First-principles data

amorphous SiO2 with 4.1 OH per nm², reaction O-H* + WF6 → O-WF5* + HF at a full inhibitor layer of (dimethylamino)trimethylsilane (bound by SiMe3(NMe2) + H* → SiC3H9* + C2H7N; 2.8 per nm²), 1.45 nm² cell, gas at 10 Pa / transition-state theory on HSE06-D3(BJ)//r²SCAN+rVV10 (remark: not checked against measurements; one patch of a glass that a learned potential made; the slab has a lower form; with estimated vibrations) / base-10 logarithm of the per-site net rate in s⁻¹ at 250 °C, assuming no competing reactions -17.8 / base-10 logarithm of the per-site net rate in s⁻¹ at 400 °C, assuming no competing reactions -14.1 / base-10 logarithm of the per-site net rate in s⁻¹ at 550 °C, assuming no competing reactions -11.7
a-Si3N4 with an areal density of 4.3 per nm² for NH2 and 4.3 per nm² for NH, reaction C2H2N3* + H* → triazole at a full inhibitor layer of 1,2,4-triazole (bound by triazole + NH2* → C2H2N3* + NH3; 3.4 per nm²), 1.16 nm² of surface per supercell / transition-state theory on ωB97M-V//r²SCAN+rVV10 (remark: r2SCAN+rVV10 missed its lab check on layers' densities and losses; a higher saddle may lie on the way; its edge-sharing tetrahedra may be unusually reactive; one patch of a glass that a learned potential made; the loss may only thin the layer; the slab has a lower form) / base-10 logarithm of the per-site net rate in s⁻¹ at 150 °C, assuming no competing reactions -27.0 / base-10 logarithm of the per-site net rate in s⁻¹ at 250 °C, assuming no competing reactions -18.4 / base-10 logarithm of the per-site net rate in s⁻¹ at 350 °C, assuming no competing reactions -12.7 / base-10 logarithm of the per-site net rate in s⁻¹ at 450 °C, assuming no competing reactions -8.5
clean W(110), reaction [C2H6N]* + Hf(MeCp)2Me(OMe) → Me* + [C2H6N]Hf(MeCp)2(OMe) (Hf(MeCp)2Me(OMe) = methoxo(methyl)bis(methylcyclopentadienyl)hafnium) at a full inhibitor layer of bis(dimethylamino)dimethylsilane (bound by SiMe2(NMe2)2 → SiC4H12N* + C2H6N*; 1.3 per nm²), surface cell area 1.48 nm², p = 10 Pa / transition-state theory on optB88-vdW//r²SCAN+rVV10 (remark: not checked against measurements; from a constrained structure, not a true saddle; the final products' energy is unknown; with estimated vibrations) / base-10 logarithm of the per-site net rate in s⁻¹ at 150 °C, assuming no competing reactions -23.3 / base-10 logarithm of the per-site net rate in s⁻¹ at 250 °C, assuming no competing reactions -19.9 / base-10 logarithm of the per-site net rate in s⁻¹ at 350 °C, assuming no competing reactions -17.5
bare Ru(0001), reaction [C2H5S]* + HfCl4 → Cl* + [C2H5S]HfCl3 at a full inhibitor layer of ethanethiol (bound by EtSH → C2H5S* + ½ H2; 6.3 per nm²), less one molecule per cell,, 1.57 nm² cell, gas at 10 Pa / transition-state theory on optB88-vdW//r²SCAN+rVV10 (remark: not checked against measurements; no saddle was found; the products lie above the transition state; with estimated vibrations) / base-10 logarithm of the per-site net rate in s⁻¹ at 150 °C, assuming no competing reactions -8.3 / base-10 logarithm of the per-site net rate in s⁻¹ at 250 °C, assuming no competing reactions -5.6 / base-10 logarithm of the per-site net rate in s⁻¹ at 350 °C, assuming no competing reactions -3.8